Calculated properties

## Ba2AuGa3 (Fmmm)
r2SCAN results
mean Bader basin volume (Ba): 29.0 Å³
mean Bader basin volume (Au): 32.8 Å³
mean Bader basin volume (Ga): 27.1 Å³

## LaCu4Al (Cmmm)
r2SCAN results
width of hyperbolic range: 0.00 eV
mean interband ε2 from 800 to 2500 nm: 48

## Ca5CuZn4 (P4/mmm)
r2SCAN results
volume: 23.9 Å³/atom

## KCaInCl4 (I4mm)
HSE06 results
computed band gap: 4.38 eV